Computed values

* 2H-phase WSe2 (P63/mmc) with 1% P-for-Se substitution (dopant concentration 3.2×10²⁰ cm⁻³), bulk layered crystal, periodic neutral dopants, undoped r2SCAN+rVV10 lattice, site symmetry 3m: r2SCAN+rVV10 (remark: not checked against measurements) mean nearest-neighbor distance of P 2.424 Å, displacement of P from the lattice site 0.12 Å, mean nearest-neighbor distance of the replaced atom in the undoped host 2.533 Å
* GaSb (F-43m) with P on 3.12% of the Sb sites (5.5×10²⁰ cm⁻³), periodic array of neutral dopants, at the undoped r2SCAN+rVV10 lattice, site symmetry -43m: r2SCAN (remark: not checked against measurements) mean nearest-neighbor distance of P 2.436 Å, displacement of P from the lattice site 0.00 Å, mean nearest-neighbor distance of the replaced atom in the undoped host 2.643 Å